DFT results

When SnHgAg₂S₄ in I-42m, #121 is calculated with r2SCAN, the ΔEf is -0.32 eV per atom.
When Pt₂CdZnMg₂O₈ in Imm2, #44 is calculated with r2SCAN, the harmonic mean of the directional hole effective masses is 1.831 m_0, the maximum zone-centre phonon frequency ω_max of the modelled cell is 685.2 cm⁻¹ and the MgZnPtO₄–MgCdPtO₄ mixing energy (Imma endmembers as reference) is 12.65 meV per atom.
When SnGeSi₄ in I-4m2, #119 is calculated with MS2, the cell volume per atom is 22.5 Å^3/atom.
When ScAlN2 in P-4m2 (+2% biaxial strain in the (110) plane) is calculated with PBEsol, the cell volume per atom is 12.4 Å^3/atom.